Ba4Zn2O (P4/mmm)
functional: r2SCAN
compression modulus: 22 GPa

KGd2H2S2 (R-3m)
functional: r2SCAN
compression modulus: 54 GPa

Nb3In2C2 (P-3m1)
functional: r2SCAN
compression modulus: 157 GPa

MgPtZn (Imma)
functional: PBEsol
compression modulus: 129 GPa

Ru13Ir14 (Fm-3m)
functional: r2SCAN
compression modulus: 357 GPa

Li2HgZn2SnS6 (P-4)
functional: r2SCAN
compression modulus: 49 GPa

CuScTi10O22 (C2/m)
functional: r²SCAN+U
compression modulus: 180 GPa

zinc zirconate (R-3)
functional: r2SCAN
compression modulus: 169 GPa

Ag11V4O16 (P-1)
functional: r2SCAN
compression modulus: 63 GPa

RhIrGe (Pnma)
functional: r2SCAN
compression modulus: 236 GPa

Ni4Mn4Ti7TaO24 (R3)
functional: r2SCAN
compression modulus: 183 GPa

LaCo8NiSi4 (I4/mcm)
functional: r2SCAN
compression modulus: 191 GPa